DFT results

Formula  Symmetry  Method  Magnetic moment per atom [μB per atom]
trigonal As<sub>2</sub>CdO<sub>6</sub>  P-31m  r²SCAN  0.00
triclinic F<sub>2</sub>Ga<sub>2</sub>O<sub>10</sub>S<sub>3</sub>  P1  r²SCAN+rVV10  0.00
cubic Cs<sub>2</sub>MnPdF<sub>6</sub> (cesium manganese palladium fluoride)  Fm-3m  r²SCAN  0.70
KCuSiAs2  I-4m2  r²SCAN+rVV10  0.00
triclinic B<sub>2</sub>CuMnO<sub>6</sub>  P-1  r²SCAN  0.20
orthorhombic BNa<sub>3</sub>O<sub>3</sub>  Cmc2<sub>1</sub>  r²SCAN  0.00
orthorhombic ClO<sub>3</sub>Sr<sub>2</sub>V  Pmmn  r²SCAN+U+rVV10  0.00
tetragonal NaLi<sub>4</sub>F<sub>5</sub> (sodium lithium fluoride)  I4/m  r²SCAN  0.00